Q: What does r²SCAN+rVV10 on rev-vdW-DF2 geometries give for an ordered monolayer of the silanetriol C12H25F3O3Si (O-H* + R-Si(OH)3 → O-Si(OH)2R* + H2O, R = 12,12,12-trifluorododecyl) on 4H-SiC(0001), with one OH on each top Si atom (4.07 molecules per nm², 1 per cell) (remark: this kind of calculation missed its lab check; on the hexagonally stacked one of this polytype's two terraces; such changes were mostly too negative; the silanes aren't cross-linked; the uncoated slab has two close forms, which differ in work function)?
A: The change in work function on coating (the step in the vacuum level, with no band bending) is 2.47 eV.

Task: estimate the optB88-vdW on rev-vdW-DF2 geometries result for an ordered monolayer of the phosphonic acid C6H6F9O3P (R-PO(OH)2 → RPO3H* + ½ H2, R = 1H,1H,2H,2H-perfluorohexyl) on clean tantalum (110) surface (molecules packed at 2.61 per nm², 1 to a cell) (remark: this kind of calculation missed its lab check; such changes were mostly too negative; noisy by about 0.05 eV).
Answer: change in work function on coating -0.90 eV

Q: What does optB88-vdW on rev-vdW-DF2 geometries give for an ordered monolayer of the carboxylic acid C7H6O2 (R-COOH → RCOO* + H*, R = phenyl, H* on a surface anion) on adsorbate-free rutile-type GeO2(110) (molecules packed at 2.8 per nm², 1 to a cell) (remark: this kind of calculation missed its lab check; sensitive to the slab's thickness; such changes were mostly too negative)?
A: The change in work function on coating (the step in the vacuum level, with no band bending) is -3.05 eV.

Q: What does BEEF-vdW on rev-vdW-DF2 geometries give for an ordered monolayer of the alcohol C18H38O (R-OH → RO* + ½ H2, R = octadecyl) on clean iridium (111) surface (molecules packed at 3.93 per nm², 1 to a cell) (remark: this kind of calculation missed its lab check; such changes were mostly too negative)?
A: The change in work function on coating is -1.09 eV.

Task: estimate the rev-vdW-DF2 result for an ordered monolayer of the aminosilane C14H16F17NSi (O-H* + R-SiMe2(NMe2) → O-SiMe2R* + HNMe2, R = 1H,1H,2H,2H-perfluorodecyl) on hydroxylated monoclinic ZrO2 (-111) with a bridging OH coverage of 4.5 per nm² (molecules packed at 2.25 per nm², 1 to a cell) (remark: this kind of calculation missed its lab check; such changes were mostly too negative).
Answer: change in work function on coating (the step in the vacuum level, with no band bending) 0.34 eV

Task: estimate the optB88-vdW on rev-vdW-DF2 geometries result for an ordered monolayer of the alcohol C4H10O (R-OH → RO* + ½ H2, R = butyl) on clean TiN(100) (molecules packed at 3.74 per nm², 1 to a cell) (remark: this kind of calculation missed its lab check; such changes were mostly too negative; noisy by about 0.05 eV).
Answer: change in work function on coating 0.05 eV

Q: What does r²SCAN+rVV10 on rev-vdW-DF2 geometries give for an ordered monolayer of the amine C4H11N (R-NH2 → RNH2*, R = butyl) on clean rhenium (0001) surface (molecules packed at 4.36 per nm², 2 to a cell) (remark: this kind of calculation missed its lab check; such changes were mostly too negative)?
A: The change in work function on coating is -2.93 eV.

Q: What does BEEF-vdW on rev-vdW-DF2 geometries give for an ordered monolayer of the phosphonic acid C8H19O3P (R-PO(OH)2 → RPO3H* + H*, R = octyl, H* on a surface anion) on bare α-Al2O3(1-102) (2.74 molecules per nm², 2 per cell) (remark: this kind of calculation missed its lab check; such changes were mostly too negative; protons moved, so the layer isn't quite the equation's product)?
A: The change in work function on coating (the step in the vacuum level, with no band bending) is -0.17 eV.

Q: What does rev-vdW-DF2 give for an ordered monolayer of the thiol C4H10S (R-SH → RS* + H*, R = butyl, H* on a surface anion) on bare tetragonal SrTiO3(001), SrO-ended (molecules packed at 3.3 per nm², 1 to a cell) (remark: this kind of calculation missed its lab check; such changes were mostly too negative)?
A: The change in work function on coating (the step in the vacuum level, with no band bending) is 2.20 eV.

Q: What does rev-vdW-DF2 give for an ordered monolayer of the phosphonic acid C4H11O3P (R-PO(OH)2 → RPO3H* + ½ H2, R = butyl) on clean ZrN(100) (molecules packed at 3.82 per nm², 2 to a cell) (remark: this kind of calculation missed its lab check; such changes were mostly too negative)?
A: The change in work function on coating is 0.18 eV.

Q: What does r²SCAN+rVV10 on rev-vdW-DF2 geometries give for an ordered monolayer of the amine C8H19N (R-NH2 → RNH2*, R = octyl) on clean aluminum (111) surface (molecules packed at 4.84 per nm², 1 to a cell) (remark: this kind of calculation missed its lab check; such changes were mostly too negative; a thicker slab binds a little more weakly)?
A: The change in work function on coating is -2.89 eV.

Task: estimate the BEEF-vdW on rev-vdW-DF2 geometries result for an ordered monolayer of the amine C4H11N (R-NH2 → RNH2*, R = butyl) on bare Ag(111) (5.56 molecules per nm², 2 per cell) (remark: this kind of calculation missed its lab check; such changes were mostly too negative; not every molecule is bonded to the surface).
Answer: change in work function on coating -1.73 eV

Task: estimate the rev-vdW-DF2 result for an ordered monolayer of the thiol C10H5F17S (R-SH → RS* + ½ H2, R = 1H,1H,2H,2H-perfluorodecyl) on bare CoSi2(111), ending in a Si-Co-Si trilayer (molecules packed at 2.73 per nm², 1 to a cell) (remark: this kind of calculation missed its lab check; such changes were mostly too negative).
Answer: change in work function on coating -0.18 eV

Task: estimate the optB88-vdW on rev-vdW-DF2 geometries result for an ordered monolayer of the phosphonic acid C12H24F3O3P (R-PO(OH)2 → RPO3H* + H*, R = 12,12,12-trifluorododecyl, H* on a surface anion) on adsorbate-free wurtzite-structure ZnO(10-10) (molecules packed at 2.98 per nm², 1 to a cell) (remark: this kind of calculation missed its lab check; such changes were mostly too negative).
Answer: change in work function on coating (the step in the vacuum level, with no band bending) 0.09 eV

Q: What does rev-vdW-DF2 give for an ordered monolayer of the sulfonic acid C10H5F17O3S (R-SO3H → RSO3* + H*, R = 1H,1H,2H,2H-perfluorodecyl, H* on a surface anion) on clean GaN(10-10) (molecules packed at 3.04 per nm², 1 to a cell) (remark: this kind of calculation missed its lab check; such changes were mostly too negative)?
A: The change in work function on coating (the step in the vacuum level, with no band bending) is 0.36 eV.

Task: estimate the BEEF-vdW on rev-vdW-DF2 geometries result for an ordered monolayer of the amine C18H39N (R-NH2 → RNH2*, R = octadecyl) on clean RuAl(110) (molecules packed at 3.19 per nm², 2 to a cell) (remark: this kind of calculation missed its lab check; r2SCAN+rVV10's magnetism here may be an artefact; such changes were mostly too negative).
Answer: change in work function on coating -2.27 eV

Task: estimate the r²SCAN+rVV10 on rev-vdW-DF2 geometries result for an ordered monolayer of the carboxylic acid C7H6O2 (R-COOH → RCOO* + H*, R = phenyl, H* on a surface anion) on adsorbate-free rutile-type TiO2(110) (molecules packed at 3.49 per nm², 2 to a cell) (remark: this kind of calculation missed its lab check; sensitive to the slab's thickness; such changes were mostly too negative).
Answer: change in work function on coating (the step in the vacuum level, with no band bending) -1.70 eV

Task: estimate the r²SCAN+rVV10 on rev-vdW-DF2 geometries result for an ordered monolayer of the thiol C4H10S (R-SH → RS* + ½ H2, R = butyl) on clean palladium (111) surface (molecules packed at 5.09 per nm², 1 to a cell) (remark: this kind of calculation missed its lab check; r2SCAN+rVV10's magnetism here may be an artefact; such changes were mostly too negative).
Answer: change in work function on coating -1.67 eV

Task: estimate the optB88-vdW on rev-vdW-DF2 geometries result for an ordered monolayer of the carboxylic acid C5H10O2 (R-COOH → RCOO* + ½ H2, R = butyl) on bare NiAl(110) (3.46 molecules per nm², 2 per cell) (remark: this kind of calculation missed its lab check; such changes were mostly too negative; noisy by about 0.05 eV).
Answer: change in work function on coating -1.53 eV

Q: What does rev-vdW-DF2 give for an ordered monolayer of the carboxylic acid C11H5F17O2 (R-COOH → RCOO* + ½ H2, R = 1H,1H,2H,2H-perfluorodecyl) on clean niobium (110) surface (molecules packed at 2.61 per nm², 1 to a cell) (remark: this kind of calculation missed its lab check; such changes were mostly too negative; a carboxylate has bent over, and binds through its carbon too)?
A: The change in work function on coating is 0.05 eV.

Q: What does optB88-vdW on rev-vdW-DF2 geometries give for an ordered monolayer of the alkene C20H40 (C-H* + R-CH=CH2 → C-CH2CH2R*, R = octadecyl) on diamond(111):H at full coverage (one H per topmost C atom) (molecules packed at 4.56 per nm², 1 to a cell) (remark: this kind of calculation missed its lab check; such changes were mostly too negative)?
A: The change in work function on coating (the step in the vacuum level, with no band bending) is -0.42 eV.

Q: What does rev-vdW-DF2 give for an ordered monolayer of the carboxylic acid C13H26O2 (R-COOH → RCOO* + ½ H2, R = dodecyl) on bare Ni(111) (4.81 molecules per nm², 1 per cell) (remark: this kind of calculation missed its lab check; such changes were mostly too negative)?
A: The change in work function on coating is -1.55 eV.

Task: estimate the r²SCAN+rVV10 on rev-vdW-DF2 geometries result for an ordered monolayer of the alkyne C10H18 (Ge-H* + R-C≡CH → Ge-CH=CHR*, R = octyl) on Ge(111):H (1 H per topmost Ge) (molecules packed at 4.81 per nm², 2 to a cell) (remark: this kind of calculation missed its lab check; such changes were mostly too negative).
Answer: change in work function on coating (the step in the vacuum level, with no band bending) -1.09 eV

Q: What does BEEF-vdW on rev-vdW-DF2 geometries give for an ordered monolayer of the alcohol C12H26O (R-OH → RO* + H*, R = dodecyl, H* on a surface anion) on clean AlN(10-10) (molecules packed at 3.24 per nm², 1 to a cell) (remark: this kind of calculation missed its lab check; such changes were mostly too negative)?
A: The change in work function on coating (the step in the vacuum level, with no band bending) is 0.09 eV.

Q: What does r²SCAN+rVV10 on rev-vdW-DF2 geometries give for an ordered monolayer of the carboxylic acid C9H18O2 (R-COOH → RCOO* + ½ H2, R = octyl) on clean TiC(100) (molecules packed at 4.29 per nm², 2 to a cell) (remark: this kind of calculation missed its lab check; such changes were mostly too negative)?
A: The change in work function on coating is -0.49 eV.

Q: What does rev-vdW-DF2 give for an ordered monolayer of the phosphonic acid C7H9O3P (R-PO(OH)2 → RPO3H* + ½ H2, R = benzyl) on bare Rh(111) (4.02 molecules per nm², 2 per cell) (remark: this kind of calculation missed its lab check; such changes were mostly too negative)?
A: The change in work function on coating is -1.67 eV.

Q: What does BEEF-vdW on rev-vdW-DF2 geometries give for an ordered monolayer of the thiol C12H26S (R-SH → RS* + ½ H2, R = dodecyl) on bare tetragonal W2N(001), of the β-Mo2N type (3.64 molecules per nm², 2 per cell) (remark: this kind of calculation missed its lab check; such changes were mostly too negative)?
A: The change in work function on coating is -0.78 eV.

Task: estimate the BEEF-vdW on rev-vdW-DF2 geometries result for an ordered monolayer of the silanetriol C12H28O3Si (O-H* + R-Si(OH)3 → O-Si(OH)2R* + H2O, R = dodecyl) on Si(111), with one OH on each top Si atom (molecules packed at 3.91 per nm², 2 to a cell) (remark: this kind of calculation missed its lab check; such changes were mostly too negative; the silanes aren't cross-linked).
Answer: change in work function on coating (the step in the vacuum level, with no band bending) 0.58 eV

Task: estimate the rev-vdW-DF2 result for an ordered monolayer of the phosphonic acid C11H26NO3P (R-PO(OH)2 → RPO3H* + H*, R = 11-aminoundecyl, H* on a surface anion) on adsorbate-free rutile-type SnO2(110) (molecules packed at 3.11 per nm², 2 to a cell) (remark: this kind of calculation missed its lab check; sensitive to the slab's thickness; such changes were mostly too negative; a proton has passed between the heads, so the equation gives their average form).
Answer: change in work function on coating (the step in the vacuum level, with no band bending) -1.36 eV

Task: estimate the BEEF-vdW on rev-vdW-DF2 geometries result for an ordered monolayer of the phosphonic acid C6H6F9O3P (R-PO(OH)2 → RPO3H* + ½ H2, R = 1H,1H,2H,2H-perfluorohexyl) on bare Ru(0001) (2.65 molecules per nm², 1 per cell) (remark: this kind of calculation missed its lab check; such changes were mostly too negative).
Answer: change in work function on coating -1.21 eV